formula; system; theory; result
second intermediate in the aqueous cleavage of the Si-N bond of SiCl(OH)2-NHSiH3 (a cluster model of nitride with leftover Cl) by acid hydrolysis with H3O⁺; "3 further explicit waters, etchant at 1 mol/L, associative path; at this point: adduct"; B3LYP-D4/C-PCM; Si-N distance (bond to the leaving group) 1.930 Å
fourth transition state in the aqueous cleavage of the Si-N bond of Si(CH3)(NH2)2-NHSiH3 (a cluster model of SiCN) by HF; "3 further explicit waters, etchant at 1 mol/L, associative path; at this point: Si-F forms"; B3LYP-D4/C-PCM; "Si-N distance (bond to the leaving group) 1.755 Å; magnitude of the imaginary frequency 123 cm-1; Si-F distance (forming bond) 2.375 Å; angle between the forming bond and the bond to the leaving group 173 degrees"
second transition state for cleavage of the Si-N bond in the silicon nitride cluster model Si(NHSiH3)3-NH2 by aqueous OH⁻; "3 further explicit waters, etchant at 1 mol/L, associative path; at this point: H transfer"; B3LYP-D4/C-PCM; "Si-N distance (bond to the leaving group) 1.910 Å; magnitude of the imaginary frequency 884 cm-1"
gas-phase reaction Si(CH3)3(N(CH3)2) + cyclo[OSiH2OSiH2] → Si(CH3)3(OSiH2OSiH2N(CH3)2); "second reactant: a molecular model of a siloxane ring of two Si; surface modeled: silica"; ωB97X-D3(BJ); "Si-N distance (broken bond, in the product) 4.63 Å; Si-N Mayer bond order (broken bond, in the product) 0.00; Si-O distance (new bond in the product) 1.66 Å; Si-O Mayer bond order (new bond in the product) 1.04; Si-N distance (new bond in the product) 1.70 Å; Si-N Mayer bond order (new bond in the product) 1.18"
second intermediate in the aqueous cleavage of the Si-N bond of Si(OSiH3)2(NH2)-NHSiH3 (a cluster model of silicon oxynitride) by HF; "3 further explicit waters, etchant at 1 mol/L, associative path; at this point: adduct"; B3LYP-D4/C-PCM; "Si-N distance (bond to the leaving group) 1.765 Å; Si-F distance (new bond) 1.737 Å; angle between the new bond and the bond to the leaving group 176 degrees"
seventh transition state in the aqueous cleavage of the Si-N bond of Si(NH2)2F-N(SiH3)2 (a cluster model of silicon nitride) by water; "3 further explicit waters, in pure water, associative path; at this point: Si-N breaks"; B3LYP-D4/C-PCM; "Si-N distance (bond to the leaving group) 2.417 Å; magnitude of the imaginary frequency 88 cm-1"
second intermediate in the aqueous cleavage of the Si-N bond of Si(NH2)3-NH2 (a cluster model of silicon nitride) by water (helped by ethylenediamine); "3 further explicit waters, etchant at 1 mol/L, associative path; at this point: adduct"; B3LYP-D4/C-PCM; "Si-N distance (bond to the leaving group) 2.132 Å; Si-O distance (new bond) 1.678 Å; angle between the new bond and the bond to the leaving group 82 degrees"
the fifth transition state in the aqueous cleavage of the Si-N bond of Si(NH2)2F-NHSiH3 (a cluster model of silicon nitride) by H2SO4; "3 further explicit waters, etchant at 1 mol/L, its parts already together, associative path; at this point: H transfer"; B3LYP-D4/C-PCM; "Si-N distance (bond to the leaving group) 1.770 Å; magnitude of the imaginary frequency 408 cm-1"
first transition state in the aqueous cleavage of the Si-N bond of Si(NH2)3-NHSiH3 (a cluster model of silicon nitride) by water; "3 further explicit waters, in pure water, associative path; at this point: Si-O forms"; B3LYP-D4/C-PCM; "Si-N distance (bond to the leaving group) 1.733 Å; magnitude of the imaginary frequency 107 cm-1; Si-O distance (forming bond) 2.645 Å; angle between the forming bond and the bond to the leaving group 176 degrees"
first intermediate in the aqueous cleavage of the Si-N bond of Si(NH2)2F-NHSiH3 (a cluster model of silicon nitride) by two HF; "3 further explicit waters, etchant at 1 mol/L, its parts already together, associative path; at this point: adduct"; B3LYP-D4/C-PCM; Si-N distance (bond to the leaving group) 1.720 Å
fourth intermediate in the aqueous cleavage of the Si-N bond of Si(NH2)(OH)2-NH2 (a cluster model of silicon nitride) by HF with H3O⁺; "3 further explicit waters, etchant at 1 mol/L, its parts already together, associative path; at this point: adduct"; B3LYP-D4/C-PCM; "Si-N distance (bond to the leaving group) 1.955 Å; Si-F distance (new bond) 1.637 Å; angle between the new bond and the bond to the leaving group 86 degrees"
the second transition state in the aqueous cleavage of the Si-N bond of Si(NH2)2(OH)-NHSiH3 (a cluster model of silicon nitride) by OH⁻; "no further explicit waters, etchant at 1 mol/L, associative path; at this point: Si-N breaks and H transfer"; B3LYP-D4/C-PCM; "Si-N distance (bond to the leaving group) 2.545 Å; magnitude of the imaginary frequency 195 cm-1"
first transition state along the H3PO4-mediated Si–N hydrolysis pathway of an aqueous Si(NH2)F2-N(SiH3)2 cluster representing Si3N4; "3 further explicit waters, etchant at 1 mol/L, associative path; at this point: Si-O forms"; B3LYP-D4/C-PCM; "Si-N distance (bond to the leaving group) 1.707 Å; magnitude of the imaginary frequency 67 cm-1; Si-O distance (forming bond) 2.481 Å; angle between the forming bond and the bond to the leaving group 81 degrees"
fourth intermediate in the aqueous cleavage of the Si-N bond of Si(NHSiH3)2F-NHSiH3 (a cluster model of silicon nitride) by water (helped by NH4⁺); "3 further explicit waters, etchant at 1 mol/L, associative path; at this point: adduct"; B3LYP-D4/C-PCM; "Si-N distance (bond to the leaving group) 1.731 Å; Si-O distance (new bond) 1.697 Å; angle between the new bond and the bond to the leaving group 119 degrees"
the first transition state in the aqueous cleavage of the Si-N bond of Si(CH3)(OH)2-NHSiH3 (a cluster model of SiCN) by H3PO4; "3 further explicit waters, etchant at 1 mol/L, associative path; at this point: Si-O forms"; B3LYP-D4/C-PCM; "Si-N distance (bond to the leaving group) 1.908 Å; magnitude of the imaginary frequency 52 cm-1; Si-O distance (forming bond) 2.476 Å; angle between the forming bond and the bond to the leaving group 177 degrees"
first intermediate in the aqueous cleavage of the Si-N bond of Si(NH2)(OH)2-N(SiH3)2 (a cluster model of silicon nitride) by HF with H3O⁺; "3 further explicit waters, etchant at 1 mol/L, its parts already together, associative path; at this point: adduct"; B3LYP-D4/C-PCM; "Si-N distance (bond to the leaving group) 1.737 Å; Si-F distance (new bond) 1.742 Å; angle between the new bond and the bond to the leaving group 94 degrees"
the transition state of the gas-phase reaction C6H5NH2 + cyclo[OSiH2OSiH2OSiH2] → C6H5NHSiH2OSiH2OSiH2OH; "singlet path; second reactant: a molecular model of a siloxane ring of three Si; surface modeled: silica"; ωB97X-D3(BJ); "Si-N distance (forming bond) 1.87 Å; Si-N Mayer bond order (forming bond) 0.79"
first transition state in the aqueous cleavage of the Si-N bond of Si(NHSiH3)2(OH)-NHSiH3 (a cluster model of silicon nitride) by HF with acetic acid; "3 further explicit waters, etchant at 1 mol/L, its parts already together, associative path; at this point: Si-F forms"; B3LYP-D4/C-PCM; "Si-N distance (bond to the leaving group) 1.831 Å; magnitude of the imaginary frequency 64 cm-1; Si-F distance (forming bond) 2.434 Å; angle between the forming bond and the bond to the leaving group 76 degrees"
the third transition state in the aqueous cleavage of the Si-N bond of SiF3-NHSiH3 (a cluster model of silicon nitride) by NH3; "3 further explicit waters, etchant at 1 mol/L, associative path; at this point: Si-N forms"; B3LYP-D4/C-PCM; "Si-N distance (bond to the leaving group) 1.884 Å; magnitude of the imaginary frequency 128 cm-1; Si-N distance (forming bond) 2.940 Å; angle between the forming bond and the bond to the leaving group 71 degrees"
the first transition state in the aqueous cleavage of the Si-N bond of Si(NH2)3-N(SiH3)2 (a cluster model of silicon nitride) by HO2⁻ (keeping its O-O bond); "3 further explicit waters, etchant at 1 mol/L, associative path; at this point: Si-O forms"; B3LYP-D4/C-PCM; "Si-N distance (bond to the leaving group) 1.805 Å; magnitude of the imaginary frequency 117 cm-1; Si-O distance (forming bond) 2.357 Å; angle between the forming bond and the bond to the leaving group 175 degrees"
first intermediate in the aqueous cleavage of the Si-N bond of Si(NHSiH3)2(OH)-NHSiH3 (a cluster model of silicon nitride) by HF with HCl; "3 further explicit waters, etchant at 1 mol/L, its parts already together, associative path; at this point: adduct"; B3LYP-D4/C-PCM; "Si-N distance (bond to the leaving group) 1.770 Å; Si-F distance (new bond) 1.724 Å; angle between the new bond and the bond to the leaving group 91 degrees"
the second intermediate in the aqueous cleavage of the Si-N bond of Si(OH)3-NH2 (a cluster model of silicon nitride) by water (helped by H2SO4); "3 further explicit waters, etchant at 1 mol/L, its parts already together, associative path; at this point: adduct"; B3LYP-D4/C-PCM; Si-N distance (bond to the leaving group) 1.985 Å
second transition state for cleavage of the Si-N bond in the silicon nitride cluster model Si(NHSiH3)2(OH)-NHSiH3 by aqueous HF2⁻; "3 further explicit waters, etchant at 1 mol/L, associative path; at this point: 2 H transfers"; B3LYP-D4/C-PCM; "Si-N distance (bond to the leaving group) 1.818 Å; magnitude of the imaginary frequency 1004 cm-1"
first intermediate in the aqueous cleavage of the Si-N bond of Si(NH2)3-NHSi(OH)3 (a cluster model of silicon nitride) by HF with H3O⁺; "3 further explicit waters, etchant at 1 mol/L, its parts already together, associative path; at this point: adduct"; B3LYP-D4/C-PCM; "Si-N distance (bond to the leaving group) 1.730 Å; Si-F distance (new bond) 1.649 Å; angle between the new bond and the bond to the leaving group 117 degrees"